Calculated properties

Q: What does SevenNet-0 (machine-learned potential) give for GaIn4Te5 [R-3m]?
A: The E_form is -0.29 eV atom⁻¹.

Q: What does PBE give for Hg2Mg2S3Se(11-20) [R3m] (6.3 Å film)?
A: The γ_surf is 0.35 J m⁻².

Q: What does WC give for the (111) surface of Co [Fm-3m] (6.1 Å film)?
A: The magnetic moment is 1.73 μB per atom.

Task: estimate the PBE result for V_{N} (q = 0) in Ti4C3N [Pm-3m] (32-atom cell, from the pure elements) (remark: doubtful: it includes the strain energy of another functional's geometry).
Answer: energy of formation 3.01 eV

Q: What does LAK give for tetragonal γ-AlLiO2(0 0 1) (4.7 Å film)?
A: The calculated lowest direct bandgap is 4.002 eV.

Q: What does MACE-MPA-0 (machine-learned potential) give for TiHf2ZrN4 [Cm]?
A: The atomic volume is 11.4 A^3/atom.

Task: estimate the PET-OMAD-S+D3(BJ) (machine-learned potential) result for a two-dimensional crystal of SnZrS2Se2 [Pm] (1 layer).
Answer: E_form -0.79 eV atom⁻¹

Q: What does LDA give for AlBN2(11-20) [P3m1] (5.7 Å film)?
A: The electron affinity is 2.99 eV.

Q: What does PBEsol give for GaAl3P4 [P-43m]?
A: The atomic volume is 20.4 A^3/atom.

Q: What does PBEsol give for Ru2NbTi [P4/mmm]?
A: The DOS within ~0.2 eV of EF is 0.799 states/eV per atom and the Fermi velocity averaged over the Fermi surface is 3.314 10⁵ m/s.

Task: estimate the PET-MAD-S 1.6 (machine-learned potential) result for B2 AlRu(1 1 0) [Pm-3m] (8.5 Å film).
Answer: γ_surf 2.43 J m⁻²

Q: What does PBEsol give for TiSiO4 [P2/c]?
A: The calculated largest Eg near the Fermi energy is 2.558 eV and the calculated energy gap between occupied and unoccupied states is 2.558 eV.

Q: What does r2SCAN give for Ni2Fe5(1 0 0) [C2/m] (4.1 Å film)?
A: The magnetic moment is 2.29 μB per atom.

Task: estimate the PBEsol result for zinc-blende FeN(1 1 0) (10.3 Å film) (remark: doubtful).
Answer: calculated energy gap 0.00 eV

Q: What does PBE+D3 give for a two-dimensional crystal of BeSnS2 [Cm] (4 layers) (remark: doubtful)?
A: The electron affinity is 4.63 eV.

Q: What does PBEsol give for Cd2Sc2In2O7N [R3m] (far pair)?
A: The lattice parameter a is 6.928 Å, the unit-cell edge length c is 27.77 Å and the minimum N–N separation is 4.499 Å.

Task: estimate the MACE-MPA-0 (machine-learned potential) result for PtGa [P213].
Answer: atomic volume 15.2 A^3/atom

Q: What does PBEsol give for a two-dimensional crystal of As2Se3 [R-3m] (3 layers)?
A: The electron affinity is 4.77 eV.

Task: estimate the PET-OMAD-S (machine-learned potential) result for Ga2PAs(11-20) [P3m1] (3.9 Å film).
Answer: γ_surf 0.60 J m⁻²

Task: estimate the MACE-MPA-0 (machine-learned potential) result for GaAlInSc3N6 [Cm].
Answer: E_form -1.09 eV atom⁻¹

Task: estimate the rSCAN result for As_{Al} (q = 0) in Ga3AlAs4 [Pm-3m] (32-atom cell).
Answer: DOS within ~0.4 eV of EF 0.458 states/eV per atom

Q: What does HSE03 give for In4GaSb2As3 [Cm] (remark: doubtful: it includes the strain energy of another functional's geometry)?
A: The E_mix (ref. In4GaSb5 and In4GaAs5, both Imm2) is 10.98 meV per atom.

Task: estimate the PBEsol result for ReW2Mo [Ama2].
Answer: average distance from Mo to its 14 nearest neighbors 2.899 Å

Q: What does PBEsol give for V_{Au} (q = 0) (2-fold site) in PbAu2P2 [Cmcm] (30-atom cell)?
A: The DOS within ~0.4 eV of EF is 0.319 states/eV per atom.